Q: What does BLYP give for a tin-on-indium substitution (SnIn) in ZrIr$_2$In (I4/mmm) (1 out of 8) (remark: doubtful: it includes the strain energy of another functional's geometry)?
A: The substitution energy E$_{sub}$ is 0.3 eV.

Q: What does r²SCAN give for Al substituting for Co (6-fold site) in Zr4Co7Ge6 (Im-3m) (1 in 14)?
A: The substitution energy E$_{sub}$ is 1.5 eV.

Q: What does MS-PBEl give for the neutral mercury self-interstitial (Hg$_{i}$) in Fr$_2$HgF$_6$ (Fm$\bar{3}$m) (36-atom supercell) (remark: doubtful: the average over energy may be far from the value at the Fermi level itself, and can even change the other way)?
A: The mean density of states in a window of roughly ±0.4 eV centred on E$_F$ is 0.478 states/eV per atom.

Task: estimate the r2SCAN+D3(BJ)-ATM result for a germanium-on-boron substitution (GeB) (site 2 of 2) in LiZnBO$_3$ (P$\bar{1}$) (1 out of 8).
Answer: substitution energy E$_{sub}$ 4.4 eV

Q: What does HSE give for a (101)-oriented slab of RhAuIn$_4$ (around 7 Å thick, {111} surface in the parent cubic setting, substitutional Ga on the outermost In sites)?
A: The calculated energy band gap is 0.0 eV.

Q: What does LDA give for Mg2Ge2P3Sb (C2) (remark: doubtful: it includes the strain energy of another functional's geometry)?
A: The formation energy from the elements is -0.2 eV atom⁻¹.

Q: What does M08-HX give for a selenium-on-oxygen substitution (SeO) (site 4 of 4) in BaH$_2$O$_7$Br$_2$ (C2/c) (1 out of 14)?
A: The calculated widest DOS gap near the Fermi level E$_F$ is 6.371 eV and the calculated energy separation between the highest filled and lowest empty states is 6.371 eV.

Q: What does GGA-PBEsol give for the (010) surface of HfZr2MoC4 (C2/m) (8.1 Å film)?
A: The WF is 3.5 eV.

Q: What does GGA-PBEsol give for TiRu2Pt2Al3 (P4mm)?
A: The elastic tensor component C$_{33}$ is 391.3 GPa, the elastic tensor component C$_{44}$ is 98.35 GPa, the Voigt-Reuss-Hill Poisson ratio ν$_{VRH}$ is 0.305, the isotropic aggregate V$_P$ is 5.660 km/s, the isotropic aggregate V$_S$ is 2.997 km/s and the Θ$_D$ (elastic) is 414.1 K.

Task: estimate the HSE12 result for a neutral selenium-on-sulfur antisite defect (SeS) (site 1 of 7) in ordered CdS$_{0.875}$Se$_{0.125}$ (P3m1) (48-atom supercell).
Answer: calculated widest DOS gap near the Fermi level E$_F$ 2.119 eV and calculated energy separation between the highest filled and lowest empty states 2.119 eV

Q: What does GGA-PBEsol give for CaFeNiAs$_2$(1 0 0) surface (I$\bar{4}$m2) (thickness t = 4.0 Å) (remark: not the ground state; doubtful: this method may have relaxed the cell to another structure than the given one)?
A: The mean density of states in a window of roughly ±0.2 eV centred on E$_F$ is 0.406 states/eV per atom, the DOS spin polarization near E$_F$ is 17.16 % and the maximum local spin moment is 1.899 μ_B.

Q: What does PET-MAD-S 1.6 (machine-learned potential) give for TaV$_5$W$_4$(1 1 0) surface (P4/mmm) (thickness t = 8.7 Å)?
A: The E$_{surf}$ is 3.2 J/m2.

Q: What does GGA-PBEsol give for a cadmium-on-aluminum substitution (CdAl) in InAlPAs (I2$_1$2$_1$2$_1$) (1 out of 8)?
A: The calculated widest DOS gap near the Fermi level E$_F$ is 0.909 eV and the calculated energy separation between the highest filled and lowest empty states is 0.000 eV.

Q: What does v2-sregTM give for a (110) film of MoCr (about 10 Å thick, with W for the outermost Cr)?
A: The WF is 5.0 eV.

Task: estimate the HSE result for Mg$_2$AuGaSe$_4$(1 0 0) surface (I$\bar{4}$2m) (thickness t = 8.9 Å).
Answer: calculated energy band gap 2.1 eV

Q: What does r2SCAN+D3(BJ)-ATM give for a neutral magnesium vacancy defect (VMg) (site 1 of 3) in Mg$_3$CdZn$_2$Se$_6$ (Cm) (36-atom supercell) (remark: doubtful: the moment doesn't fit the electron count, so bands are partly filled on this k-mesh)?
A: The total magnetic moment per cell is 1.748 μ_B and the maximum local spin moment is 0.251 μ_B.